First-principles data

Crystal & Space group & Theory & Remark & Energy of mixing from CaFAt and CaClAt in the P4/nmm structure [meV/atom] \\
\hline
tetragonal Ca₄Cl₃FAt₄ & I4̄2m, No. 121 & rVV10 & doubtful: the cell and its end members may not have kept one structure & 45.37 \\